Computed values

Crystal & Symmetry & System & Functional & Calculated electronic band gap [eV] & experiment \\
\hline
HfN$_4$TiZr$_2$ (11$\bar{2}$0) & P$\bar{6}$m2 & t$_{film}$ = 4.6 Å & r²SCAN & 0.00 & - \\
Fe$_3$GePb$_2$ & P$\bar{6}$m2 & - & v2-sregTM & 0.00 & - \\
rock-salt strontium sulphide (001) & Fm$\bar{3}$m & t$_{film}$ = 17.9 Å & HSE & 3.50 & bulk SrS (face-centred cubic, Fm-3m): band gap = 4.3 eV \\
AuBa$_2$FO$_2$ & R$\bar{3}$m & - & HSE & 3.60 & - \\
NbPd$_2$Zr$_3$ (101) & P4/mmm & t$_{film}$ = 12.7 Å & r2SCAN+D3(BJ) & 0.00 & - \\
TiTaMn & - & (110) film, about 11 Å thick, with Fe for the outermost Mn & HSE & 0.00 & - \\
F$_8$Ge$_2$Zr & C2/m & - & r2SCAN+rVV10 & 4.70 & - \\
Ti2Fe & I4/mmm & - & HSE12 & 0.00 & - \\